First-principles data

Compound, Space group, System, Functional, Result
intermetallic Mg3TiCo2Rh2, P-4m2, -, GGA-PBEsol, "near-Fermi-level density of states (DOS, window half-width ≈ 0.4 eV) 0.829 states/eV per atom; ΔH_mix relative to Mg3TiRh4 (P4/mmm) and Mg3TiCo4 (P4/mmm) 9.498 meV per atom"
intermetallic Sc3Zn2Ga, P-3m1, "neutral interstitial nitrogen atom, pure-element reservoirs, 36-atom supercell", PET-OMAD-S (machine-learned potential), E_f -1.98 eV
intermetallic SrMg4, I4/m, -, HSE06, "near-Fermi-level density of states (DOS, window half-width ≈ 0.2 eV) 0.402 states/eV per atom"
Ga6P5As, P31m, "tin at the phosphorus position (site 2 of 2), 1/15 substitution", r²SCAN, ΔE_sub 2.41 eV
HgBa2PSb, P-1, -, GW (G0W0 from PBEsol), computed largest energy gap near the Fermi level 0.642 eV; computed energy gap between occupied and unoccupied states 0.642 eV
SnB2TiO6, R-3, "bismuth at the titanium position, 1/4 substitution", HSE06, "⟨d_NN⟩ (dopant site, 6-fold coordination) 2.394 angstrom"
Al6NP4As, Pm, "neutral phosphorus vacancy defect (site 1 of 4), 24-atom host supercell", r²SCAN, mean radial shift ⟨Δr⟩ of the defect's first neighbours (negative if inward) -0.110 angstrom; largest displacement magnitude among host-lattice atoms 0.526 angstrom
intermetallic Ca4CdAg3, Im-3m, -, GGA-PBEsol, formation energy -0.29 eV per atom